First-principles data

| formula | symmetry | system | functional | remark | result |
|---|---|---|---|---|---|
| Ag2HgSiS2Se2 | C2 | Sb substituting for Se, 1 in 8 | r2SCAN | - | substitutional energy 1.45 eV |
| Ba<sub>2</sub>CaIn<sub>2</sub>Sb<sub>4</sub> (010) | No. 12 | 7.7 Å thick film | HSE06 | doubtful | density of electronic states g(E) within roughly 0.2 eV on either side of the Fermi level 0.239 states/eV per atom |
| Sc<sub>3</sub>Pd<sub>2</sub>Zn<sub>7</sub> | No. 12 | point defect Pt<sub>Pd</sub>, site fraction 1/6 | N12 | - | density of electronic states g(E) within roughly 0.4 eV on either side of the Fermi level 0.778 states/eV per atom |
| Sc2HfPd3Ge3 | Amm2 | (010) surface, 5.8 Å film | r2SCAN+D3(BJ) | - | work function φ 3.54 eV |
| Cr8Ru5 | R-3m | - | HSE06 | - | computed band gap 0.00 eV |
| Pt<sub>2</sub>BiSe<sub>3</sub> | No. 166 | - | HSE06+D3(BJ) | - | density of electronic states g(E) within roughly 0.4 eV on either side of the Fermi level 0.347 states/eV per atom |
| Zr<sub>3</sub>Ni<sub>4</sub>Ge<sub>2</sub>Si<sub>2</sub> | No. 71 | - | PBEsol | - | Debye temperature Θ<sub>D</sub> from the average sound velocity 520.2 K |
| manganese mononitride | No. 139 | point defect Li<sub>Mn</sub>, site fraction 1/16 | r2SCAN | - | density of electronic states g(E) within roughly 0.4 eV on either side of the Fermi level 0.272 states/eV per atom; spin polarization ratio near the Fermi energy 1.55 %; net μ<sub>spin</sub> per cell 4.178 Bohr magnetons; largest single-site spin moment (m<sub>max</sub>) 3.423 Bohr magnetons |
| NaHf<sub>2</sub>N<sub>3</sub> | No. 164 | point defect Sr<sub>Na</sub>, site fraction 1/4 | vdW-DF3-opt2 | doubtful: it includes the strain energy of another functional's geometry | substitutional energy -0.78 eV |
| Sr2Au2Sb | Immm | (010) surface, 9.9 Å film | mBEEF | - | work function φ 3.70 eV |
| PrCd<sub>2</sub> (11-20) | No. 191 | 10.2 Å thick film | PBEsol | - | net magnetization 0.95 μ_B/atom |
| Sc<sub>4</sub>Al<sub>3</sub>N<sub>7</sub> | No. 12 | point defect Va<sub>Al</sub><sup>0</sup> (site 2 of 2), supercell of 42 atoms | PBEsol | doubtful | net μ<sub>spin</sub> per cell 0.191 Bohr magnetons; largest single-site spin moment (m<sub>max</sub>) 0.040 Bohr magnetons |
| Cu<sub>4</sub>Ga<sub>3</sub>AlO<sub>8</sub> | No. 164 | - | r2SCAN | - | formation enthalpy -1.70 eV atom⁻¹ |
| Ba<sub>2</sub>ZnO<sub>3</sub> | No. 15 | point defect Mn<sub>Zn</sub>, site fraction 1/4 | PBEsol | - | net μ<sub>spin</sub> per cell 5 Bohr magnetons |
| UCuPO (100) | No. 129 | 5.6 Å thick film | r2SCAN | doubtful: it includes the strain energy of another functional's geometry | γ<sub>surf</sub> 1.33 J/m² |
| Ir<sub>3</sub>CoSi<sub>2</sub> | No. 26 | - | PBEsol | - | incompressibility 284 GPa |
| BaAu<sub>2</sub>GeTe<sub>4</sub> (010) | No. 23 | 7.9 Å thick film | r2SCAN | - | EA 4.26 eV |
| TaNb<sub>4</sub>Se<sub>2</sub>S<sub>2</sub> | No. 12 | - | HSE06 | - | density of electronic states g(E) within roughly 0.2 eV on either side of the Fermi level 0.368 states/eV per atom |
| alpha-CuI<sub>2</sub>O<sub>6</sub> | - | - | r2SCAN+rVV10 | - | largest single-site spin moment (m<sub>max</sub>) 0.705 Bohr magnetons |
| 2H-barium nickel trioxide | - | point defect Be<sub>O</sub>, site fraction 1/18 | PBEsol | - | substitutional energy 0.92 eV |
| kesterite Cu2ZnGeS4 | I-4 | Pt substituting for Zn, 1 in 5 | r2SCAN | - | a-axis lattice constant 5.285 Å; unit cell dimension c 10.63 Å; avg. dopant–NN distance (4 neighbors) 2.360 Å; relative change in mean atomic volume 0.161 % |
| PtNi<sub>2</sub>Cu<sub>5</sub> (100) | No. 139 | 9.0 Å thick film | r2SCAN | - | γ<sub>surf</sub> 2.02 J/m² |
| Hf<sub>4</sub>ZrSSe<sub>9</sub> | No. 156 | point defect H<sub>i</sub><sup>0</sup>, supercell of 45 atoms | r2SCAN+D3(BJ) | - | largest displacement magnitude among host-lattice atoms 0.134 Å |
| Ba<sub>2</sub>LaTaO<sub>6</sub> | No. 148 | point defect Eu<sub>La</sub>, site fraction 1/4 | HSE06 | - | computed energy gap between occupied and unoccupied states 3.647 eV; net μ<sub>spin</sub> per cell 6 Bohr magnetons; largest single-site spin moment (m<sub>max</sub>) 5.879 Bohr magnetons |